Relaxed structures from a DFT study of interstitial N at the prismatic ⟨a⟩ edge dislocation in Zr (P63/mmc)

They can include metastable forms and reference structures, such as a clean host or a free molecule. Learned potentials proposed many of the starting structures, and made any amorphous part.

The defect in the dipole's cell (NZr648), relaxed in PBEsol with the first 420 atoms held:
649
Lattice="42.8226 0 0 1.4974 33.2304 0 0 0 10.2462" pbc="T T T"
Zr 22.397 1.718 0.001
Zr 19.105 1.843 0.001
Zr 42.098 1.768 0.001
Zr 2.595 1.905 0.001
Zr 5.899 1.98 0.001
Zr 9.207 1.999 0
Zr 12.515 1.992 0
Zr 15.815 1.95 0.001
Zr 27.325 4.314 0.002
Zr 37.131 4.336 0.002
Zr 24.057 4.397 0.002
Zr 40.414 4.427 0.001
Zr 20.778 4.509 0.001
Zr 0.894 4.551 0.001
Zr 17.471 4.646 0.001
Zr 4.231 4.682 0.001
Zr 7.544 4.727 0
Zr 10.853 4.735 0
Zr 14.162 4.714 0.001
Zr 28.981 7.032 0.002
Zr 32.212 7.011 0.002
Zr 35.45 7.041 0.002
Zr 25.745 7.098 0.002
Zr 38.702 7.116 0.001
Zr 22.488 7.199 0.002
Zr 41.988 7.227 0.001
Zr 19.185 7.325 0.002
Zr 2.51 7.369 0
Zr 5.886 7.537 -0.001
Zr 15.815 7.493 0.002
Zr 9.193 7.571 0
Zr 12.492 7.559 0
Zr 27.467 9.833 0.002
Zr 30.615 9.784 0.002
Zr 33.768 9.786 0.002
Zr 36.917 9.84 0.002
Zr 24.33 9.92 0.002
Zr 40.05 9.937 0.001
Zr 21.213 10.041 0.002
Zr 43.151 10.082 0
Zr 18.153 10.219 0.001
Zr 3.355 10.304 0
Zr 6.324 10.525 0
Zr 15.158 10.459 0
Zr 9.267 10.57 -0.001
Zr 12.204 10.558 0.001
Zr 29.077 12.608 0.002
Zr 32.178 12.577 0.002
Zr 35.278 12.61 0.002
Zr 25.98 12.685 0.002
Zr 38.373 12.695 0.002
Zr 22.896 12.801 0.002
Zr 41.447 12.831 0.001
Zr 1.659 13.036 0
Zr 19.847 12.976 0.001
Zr 4.687 13.236 0
Zr 16.818 13.181 0.001
Zr 7.727 13.33 0
Zr 10.751 13.344 0
Zr 13.777 13.309 0.001
Zr 24.507 15.57 0.001
Zr 21.46 15.733 0.001
Zr 42.86 15.772 0.001
Zr 18.414 15.911 0.001
Zr 3.085 15.954 0
Zr 15.351 16.044 0
Zr 6.154 16.076 0
Zr 9.221 16.135 0
Zr 12.281 16.124 0
Zr 23.054 18.491 0.001
Zr 19.999 18.65 0.001
Zr 4.565 18.797 0
Zr 16.923 18.771 0
Zr 7.654 18.88 0
Zr 10.747 18.906 0
Zr 13.839 18.861 0
Zr 21.606 21.376 0
Zr 2.952 21.513 0.001
Zr 18.519 21.497 0
Zr 6.061 21.604 0
Zr 12.302 21.647 0
Zr 15.416 21.59 0
Zr 9.18 21.653 0
Zr 20.145 24.205 0
Zr 4.434 24.31 0.001
Zr 17.028 24.303 0
Zr 7.579 24.374 0
Zr 10.735 24.395 0
Zr 13.888 24.37 0
Zr 18.805 26.991 0
Zr 5.873 27.066 0.001
Zr 9.109 27.109 0
Zr 12.341 27.111 0
Zr 15.57 27.069 0
Zr 20.538 29.638 0
Zr 4.163 29.723 0.001
Zr 17.263 29.738 0
Zr 7.441 29.791 0
Zr 10.717 29.817 0
Zr 13.992 29.8 0
Zr 22.217 32.285 0.001
Zr 2.478 32.367 0.001
Zr 18.929 32.405 0.001
Zr 5.774 32.464 0.001
Zr 9.064 32.509 0
Zr 12.359 32.514 0
Zr 15.648 32.483 0.001
Zr 20.722 0.927 2.562
Zr 0.959 1.019 2.562
Zr 17.437 1.04 2.562
Zr 4.252 1.104 2.562
Zr 7.548 1.144 2.562
Zr 10.858 1.146 2.562
Zr 14.158 1.115 2.562
Zr 25.674 3.481 2.563
Zr 38.778 3.525 2.563
Zr 22.4 3.577 2.563
Zr 42.074 3.641 2.563
Zr 19.111 3.702 2.562
Zr 2.565 3.772 2.562
Zr 5.868 3.815 2.562
Zr 9.192 3.811 2.562
Zr 12.52 3.81 2.562
Zr 15.829 3.793 2.562
Zr 30.59 6.118 2.563
Zr 33.822 6.127 2.563
Zr 24.126 6.227 2.563
Zr 27.36 6.154 2.563
Zr 37.06 6.177 2.563
Zr 20.871 6.325 2.563
Zr 40.314 6.259 2.563
Zr 0.78 6.364 2.562
Zr 4.149 6.444 2.561
Zr 7.514 6.436 2.561
Zr 10.855 6.436 2.562
Zr 14.204 6.439 2.563
Zr 17.565 6.43 2.563
Zr 32.183 8.837 2.564
Zr 25.886 8.916 2.563
Zr 29.029 8.854 2.564
Zr 35.339 8.866 2.564
Zr 38.481 8.937 2.563
Zr 22.765 9.011 2.563
Zr 41.598 9.038 2.562
Zr 19.672 9.122 2.563
Zr 1.852 9.156 2.561
Zr 7.788 9.242 2.561
Zr 10.742 9.245 2.56
Zr 13.693 9.245 2.559
Zr 4.849 9.253 2.56
Zr 16.643 9.253 2.563
Zr 27.494 11.63 2.563
Zr 30.61 11.58 2.564
Zr 33.733 11.583 2.563
Zr 36.851 11.641 2.563
Zr 24.39 11.719 2.563
Zr 39.957 11.738 2.563
Zr 21.299 11.835 2.563
Zr 43.042 11.869 2.562
Zr 3.256 12.031 2.561
Zr 18.245 11.991 2.562
Zr 6.252 12.135 2.561
Zr 9.245 12.12 2.561
Zr 12.247 12.128 2.562
Zr 15.234 12.129 2.562
Zr 25.983 14.445 2.563
Zr 22.905 14.56 2.562
Zr 41.419 14.58 2.563
Zr 19.847 14.716 2.562
Zr 1.649 14.751 2.562
Zr 4.686 14.91 2.562
Zr 16.806 14.877 2.562
Zr 7.721 14.977 2.562
Zr 10.741 14.984 2.562
Zr 13.764 14.97 2.562
Zr 21.44 17.472 2.562
Zr 18.396 17.64 2.562
Zr 3.083 17.668 2.562
Zr 6.146 17.778 2.561
Zr 9.209 17.829 2.561
Zr 12.265 17.821 2.561
Zr 15.333 17.754 2.562
Zr 20.008 20.408 2.561
Zr 16.929 20.532 2.562
Zr 4.534 20.555 2.562
Zr 7.631 20.631 2.562
Zr 13.832 20.615 2.561
Zr 10.731 20.654 2.562
Zr 18.584 23.295 2.561
Zr 6 23.404 2.562
Zr 12.303 23.443 2.561
Zr 15.45 23.387 2.561
Zr 9.15 23.45 2.561
Zr 20.449 26.014 2.561
Zr 4.234 26.131 2.562
Zr 17.187 26.119 2.561
Zr 7.483 26.199 2.562
Zr 10.718 26.221 2.562
Zr 13.95 26.192 2.561
Zr 18.88 28.819 2.561
Zr 5.808 28.908 2.562
Zr 15.611 28.906 2.561
Zr 9.079 28.956 2.562
Zr 12.346 28.957 2.561
Zr 20.542 31.496 2.562
Zr 4.143 31.59 2.562
Zr 17.265 31.596 2.562
Zr 7.425 31.656 2.562
Zr 10.708 31.683 2.562
Zr 13.991 31.662 2.562
Zr 22.397 1.718 5.124
Zr 19.105 1.843 5.124
Zr 42.098 1.768 5.124
Zr 2.595 1.905 5.124
Zr 5.899 1.98 5.124
Zr 9.207 1.999 5.123
Zr 12.515 1.992 5.123
Zr 15.815 1.95 5.124
Zr 27.325 4.314 5.125
Zr 37.131 4.336 5.125
Zr 24.057 4.397 5.125
Zr 40.414 4.427 5.124
Zr 20.778 4.509 5.124
Zr 0.894 4.551 5.124
Zr 17.471 4.646 5.124
Zr 4.231 4.682 5.124
Zr 7.544 4.728 5.123
Zr 10.853 4.735 5.123
Zr 14.162 4.714 5.124
Zr 28.981 7.032 5.125
Zr 32.212 7.011 5.125
Zr 35.45 7.041 5.125
Zr 25.745 7.098 5.125
Zr 38.702 7.116 5.125
Zr 22.489 7.199 5.125
Zr 41.988 7.227 5.124
Zr 19.185 7.325 5.125
Zr 2.51 7.369 5.123
Zr 5.886 7.537 5.122
Zr 15.815 7.493 5.125
Zr 9.193 7.571 5.123
Zr 12.492 7.559 5.123
Zr 27.467 9.833 5.125
Zr 30.615 9.784 5.125
Zr 33.768 9.786 5.125
Zr 36.917 9.84 5.125
Zr 24.33 9.92 5.125
Zr 40.05 9.937 5.124
Zr 21.213 10.041 5.125
Zr 43.151 10.082 5.123
Zr 18.153 10.219 5.124
Zr 3.355 10.304 5.123
Zr 6.324 10.525 5.123
Zr 15.158 10.459 5.123
Zr 9.267 10.57 5.123
Zr 12.204 10.558 5.124
Zr 29.077 12.608 5.125
Zr 32.178 12.577 5.125
Zr 35.278 12.609 5.125
Zr 25.98 12.685 5.125
Zr 38.373 12.694 5.125
Zr 22.896 12.801 5.125
Zr 41.447 12.831 5.124
Zr 1.659 13.036 5.123
Zr 19.847 12.975 5.125
Zr 4.687 13.236 5.123
Zr 16.818 13.181 5.124
Zr 7.727 13.33 5.123
Zr 10.75 13.344 5.123
Zr 13.776 13.309 5.124
Zr 24.507 15.57 5.124
Zr 21.46 15.733 5.124
Zr 42.86 15.772 5.124
Zr 18.414 15.911 5.124
Zr 3.085 15.954 5.123
Zr 15.351 16.044 5.124
Zr 6.154 16.076 5.123
Zr 9.221 16.135 5.123
Zr 12.281 16.124 5.123
Zr 23.054 18.491 5.124
Zr 19.999 18.65 5.124
Zr 4.565 18.797 5.123
Zr 16.923 18.771 5.124
Zr 7.654 18.88 5.123
Zr 10.747 18.906 5.123
Zr 13.839 18.861 5.123
Zr 21.606 21.376 5.123
Zr 2.952 21.513 5.124
Zr 18.519 21.497 5.123
Zr 6.061 21.604 5.123
Zr 12.302 21.647 5.123
Zr 15.416 21.59 5.123
Zr 9.18 21.653 5.123
Zr 20.145 24.205 5.123
Zr 4.434 24.31 5.124
Zr 17.028 24.303 5.123
Zr 7.579 24.374 5.123
Zr 10.735 24.395 5.123
Zr 13.888 24.37 5.123
Zr 18.805 26.991 5.123
Zr 5.873 27.066 5.124
Zr 9.109 27.109 5.123
Zr 12.341 27.111 5.123
Zr 15.57 27.069 5.123
Zr 20.538 29.638 5.123
Zr 4.163 29.723 5.124
Zr 17.263 29.738 5.123
Zr 7.441 29.791 5.123
Zr 10.717 29.817 5.123
Zr 13.992 29.8 5.123
Zr 22.217 32.285 5.124
Zr 2.478 32.367 5.124
Zr 18.929 32.405 5.124
Zr 5.774 32.464 5.124
Zr 9.064 32.509 5.124
Zr 12.359 32.514 5.123
Zr 15.648 32.483 5.124
Zr 20.722 0.927 7.685
Zr 0.959 1.019 7.685
Zr 17.437 1.04 7.685
Zr 4.252 1.104 7.685
Zr 7.547 1.144 7.685
Zr 10.857 1.146 7.685
Zr 14.158 1.115 7.685
Zr 25.674 3.481 7.686
Zr 38.778 3.526 7.686
Zr 22.4 3.577 7.686
Zr 42.074 3.641 7.686
Zr 19.111 3.702 7.685
Zr 2.565 3.772 7.686
Zr 5.868 3.815 7.685
Zr 9.192 3.811 7.685
Zr 12.52 3.81 7.685
Zr 15.829 3.793 7.685
Zr 30.59 6.118 7.686
Zr 33.822 6.127 7.686
Zr 24.126 6.227 7.686
Zr 27.36 6.154 7.686
Zr 37.06 6.177 7.686
Zr 20.871 6.325 7.686
Zr 40.314 6.259 7.686
Zr 0.78 6.364 7.685
Zr 4.149 6.444 7.684
Zr 7.513 6.436 7.684
Zr 10.855 6.436 7.685
Zr 14.203 6.439 7.686
Zr 17.565 6.43 7.686
Zr 32.183 8.837 7.687
Zr 25.886 8.916 7.686
Zr 29.029 8.854 7.687
Zr 35.339 8.866 7.687
Zr 38.481 8.937 7.686
Zr 22.765 9.011 7.686
Zr 41.598 9.038 7.685
Zr 19.672 9.122 7.686
Zr 1.852 9.156 7.684
Zr 7.788 9.242 7.684
Zr 10.742 9.245 7.683
Zr 13.693 9.245 7.682
Zr 4.849 9.253 7.683
Zr 16.643 9.253 7.686
Zr 27.495 11.63 7.686
Zr 30.61 11.58 7.687
Zr 33.733 11.583 7.687
Zr 36.851 11.641 7.686
Zr 24.39 11.719 7.686
Zr 39.957 11.738 7.686
Zr 21.299 11.835 7.686
Zr 43.042 11.869 7.685
Zr 3.256 12.031 7.684
Zr 18.245 11.991 7.685
Zr 6.252 12.135 7.684
Zr 9.245 12.12 7.684
Zr 12.247 12.129 7.685
Zr 15.234 12.129 7.685
Zr 25.983 14.445 7.686
Zr 22.905 14.56 7.686
Zr 41.419 14.58 7.686
Zr 19.847 14.716 7.685
Zr 1.649 14.751 7.685
Zr 4.686 14.91 7.685
Zr 16.806 14.877 7.685
Zr 7.721 14.977 7.685
Zr 10.741 14.984 7.685
Zr 13.764 14.969 7.685
Zr 21.44 17.472 7.685
Zr 18.396 17.64 7.685
Zr 3.083 17.668 7.685
Zr 6.146 17.778 7.684
Zr 9.209 17.829 7.684
Zr 12.265 17.821 7.684
Zr 15.333 17.754 7.685
Zr 20.008 20.408 7.684
Zr 16.929 20.532 7.684
Zr 4.534 20.555 7.685
Zr 7.631 20.631 7.685
Zr 13.832 20.615 7.684
Zr 10.731 20.654 7.685
Zr 18.584 23.295 7.684
Zr 6 23.404 7.685
Zr 12.303 23.443 7.684
Zr 15.45 23.387 7.684
Zr 9.15 23.45 7.684
Zr 20.449 26.014 7.684
Zr 4.234 26.131 7.685
Zr 17.187 26.119 7.684
Zr 7.483 26.199 7.685
Zr 10.719 26.221 7.684
Zr 13.95 26.192 7.684
Zr 18.88 28.819 7.685
Zr 5.808 28.908 7.685
Zr 15.611 28.906 7.684
Zr 9.079 28.956 7.684
Zr 12.346 28.957 7.685
Zr 20.542 31.496 7.685
Zr 4.143 31.59 7.685
Zr 17.265 31.596 7.685
Zr 7.425 31.656 7.685
Zr 10.708 31.683 7.685
Zr 13.991 31.662 7.685
Zr 25.67 1.624 0.001
Zr 28.944 1.568 0.001
Zr 32.23 1.557 0.002
Zr 35.516 1.59 0.002
Zr 38.796 1.657 0.001
Zr 30.589 4.274 0.002
Zr 33.858 4.283 0.002
Zr 30.636 15.4 0.002
Zr 33.694 15.395 0.002
Zr 27.571 15.467 0.002
Zr 36.759 15.462 0.003
Zr 39.819 15.587 0.002
Zr 32.155 18.231 0.002
Zr 35.18 18.242 0.003
Zr 26.096 18.34 0.001
Zr 29.138 18.254 0.001
Zr 38.216 18.336 0.002
Zr 41.249 18.515 0.001
Zr 1.485 18.68 0.001
Zr 27.667 21.099 0.001
Zr 30.663 21.107 0.001
Zr 33.654 21.087 0.004
Zr 36.632 21.091 0.002
Zr 24.655 21.221 0.001
Zr 39.635 21.237 0.002
Zr 42.686 21.393 0.002
Zr 26.261 23.967 0
Zr 29.21 23.987 0.003
Zr 32.167 24.002 0.002
Zr 38.038 23.983 0.003
Zr 23.237 24.095 0
Zr 41.046 24.1 0.002
Zr 1.312 24.215 0.002
Zr 25.376 26.791 0
Zr 28.754 26.789 0
Zr 32.114 26.799 0.001
Zr 35.377 26.797 0.003
Zr 38.771 26.789 0.002
Zr 22.062 26.892 0
Zr 42.163 26.89 0.001
Zr 2.624 26.99 0.001
Zr 27.12 29.424 0.001
Zr 30.43 29.416 0.002
Zr 33.749 29.431 0.002
Zr 37.055 29.41 0.001
Zr 23.829 29.512 0.001
Zr 40.36 29.466 0.001
Zr 43.689 29.614 0.001
Zr 28.781 32.109 0.001
Zr 32.08 32.097 0.002
Zr 35.394 32.106 0.001
Zr 38.681 32.136 0.001
Zr 25.503 32.175 0.001
Zr 41.978 32.227 0.001
Zr 33.63 22.595 2.536
Zr 36.581 22.705 2.542
Zr 27.29 0.745 2.56
Zr 30.581 0.728 2.562
Zr 33.879 0.737 2.561
Zr 24.011 0.811 2.561
Zr 37.164 0.782 2.561
Zr 40.463 0.884 2.561
Zr 28.944 3.431 2.562
Zr 32.221 3.422 2.562
Zr 35.498 3.454 2.562
Zr 32.159 14.322 2.564
Zr 29.065 14.357 2.562
Zr 35.255 14.359 2.564
Zr 38.344 14.447 2.563
Zr 30.617 17.09 2.563
Zr 33.684 17.091 2.562
Zr 27.55 17.173 2.562
Zr 36.759 17.162 2.564
Zr 24.488 17.299 2.561
Zr 39.825 17.298 2.563
Zr 42.866 17.495 2.561
Zr 29.12 19.91 2.556
Zr 32.144 19.856 2.559
Zr 35.182 19.879 2.562
Zr 26.083 20.032 2.561
Zr 38.226 20.012 2.558
Zr 23.055 20.229 2.561
Zr 41.245 20.236 2.562
Zr 1.458 20.43 2.562
Zr 30.697 22.661 2.557
Zr 27.742 22.757 2.563
Zr 24.751 22.988 2.562
Zr 39.544 22.98 2.568
Zr 21.698 23.168 2.561
Zr 42.579 23.184 2.565
Zr 2.864 23.315 2.562
Zr 27.128 25.726 2.554
Zr 30.442 25.668 2.567
Zr 37.042 25.705 2.567
Zr 23.755 25.89 2.559
Zr 40.442 25.899 2.551
Zr 43.777 26.029 2.562
Zr 28.792 28.511 2.565
Zr 32.092 28.5 2.558
Zr 35.385 28.502 2.563
Zr 25.475 28.571 2.561
Zr 38.7 28.561 2.566
Zr 22.163 28.706 2.561
Zr 42.047 28.708 2.561
Zr 2.526 28.825 2.561
Zr 30.431 31.244 2.557
Zr 27.131 31.271 2.561
Zr 33.736 31.252 2.558
Zr 37.033 31.259 2.557
Zr 40.34 31.345 2.561
Zr 23.838 31.371 2.562
Zr 43.667 31.486 2.562
Zr 33.729 25.603 2.783
Zr 25.666 1.631 5.124
Zr 28.94 1.576 5.125
Zr 32.232 1.563 5.125
Zr 35.52 1.597 5.125
Zr 38.8 1.663 5.125
Zr 30.589 4.275 5.125
Zr 33.859 4.285 5.125
Zr 30.632 15.394 5.125
Zr 33.694 15.392 5.125
Zr 27.569 15.462 5.125
Zr 36.763 15.455 5.125
Zr 39.822 15.58 5.125
Zr 32.151 18.212 5.125
Zr 35.185 18.225 5.125
Zr 26.089 18.336 5.124
Zr 29.127 18.25 5.125
Zr 38.23 18.329 5.125
Zr 41.259 18.51 5.124
Zr 1.488 18.678 5.124
Zr 33.645 21.023 5.127
Zr 36.673 21.049 5.125
Zr 27.655 21.089 5.124
Zr 30.635 21.058 5.124
Zr 24.651 21.223 5.124
Zr 39.655 21.225 5.125
Zr 42.691 21.392 5.125
Zr 35.136 23.834 5.124
Zr 32.154 23.921 5.124
Zr 26.257 23.974 5.124
Zr 29.204 23.963 5.125
Zr 38.041 23.968 5.127
Zr 23.233 24.098 5.123
Zr 41.052 24.112 5.125
Zr 1.317 24.217 5.125
N 33.721 25.523 5.125
Zr 25.364 26.796 5.123
Zr 28.691 26.801 5.123
Zr 35.456 26.828 5.125
Zr 38.849 26.795 5.125
Zr 22.06 26.894 5.123
Zr 32.026 26.87 5.125
Zr 42.168 26.891 5.124
Zr 2.625 26.992 5.124
Zr 27.093 29.443 5.124
Zr 23.822 29.515 5.124
Zr 30.377 29.486 5.125
Zr 33.752 29.491 5.124
Zr 37.106 29.469 5.124
Zr 40.387 29.488 5.124
Zr 43.694 29.615 5.124
Zr 28.77 32.133 5.124
Zr 32.079 32.112 5.125
Zr 35.4 32.118 5.125
Zr 25.496 32.185 5.124
Zr 38.692 32.154 5.124
Zr 41.984 32.237 5.124
Zr 33.729 25.602 7.467
Zr 27.29 0.745 7.688
Zr 30.581 0.728 7.687
Zr 33.879 0.738 7.687
Zr 24.011 0.811 7.686
Zr 37.164 0.782 7.688
Zr 40.463 0.884 7.687
Zr 28.944 3.431 7.687
Zr 32.221 3.422 7.687
Zr 35.498 3.454 7.687
Zr 32.16 14.322 7.687
Zr 29.066 14.357 7.687
Zr 35.256 14.359 7.687
Zr 38.344 14.447 7.688
Zr 30.617 17.09 7.687
Zr 33.684 17.091 7.688
Zr 27.55 17.173 7.686
Zr 36.759 17.161 7.686
Zr 24.488 17.299 7.687
Zr 39.825 17.298 7.686
Zr 42.866 17.495 7.687
Zr 29.12 19.91 7.692
Zr 32.144 19.856 7.692
Zr 35.182 19.878 7.69
Zr 26.082 20.032 7.686
Zr 38.226 20.012 7.692
Zr 23.055 20.229 7.685
Zr 41.245 20.236 7.688
Zr 1.458 20.43 7.686
Zr 33.629 22.596 7.72
Zr 30.697 22.661 7.691
Zr 36.581 22.705 7.706
Zr 27.742 22.757 7.684
Zr 24.75 22.988 7.684
Zr 39.544 22.98 7.683
Zr 21.698 23.168 7.684
Zr 42.579 23.184 7.685
Zr 2.864 23.315 7.686
Zr 27.128 25.726 7.692
Zr 30.443 25.668 7.682
Zr 37.042 25.705 7.686
Zr 23.755 25.89 7.686
Zr 40.442 25.899 7.699
Zr 43.777 26.029 7.687
Zr 28.792 28.511 7.683
Zr 32.092 28.501 7.692
Zr 35.385 28.502 7.687
Zr 25.475 28.571 7.687
Zr 38.699 28.561 7.682
Zr 22.163 28.706 7.686
Zr 42.047 28.708 7.687
Zr 2.526 28.825 7.686
Zr 30.431 31.244 7.693
Zr 27.131 31.271 7.687
Zr 33.736 31.252 7.691
Zr 37.033 31.259 7.692
Zr 40.34 31.345 7.687
Zr 23.838 31.371 7.685
Zr 43.667 31.487 7.685
Zr 35.096 24.003 10.245
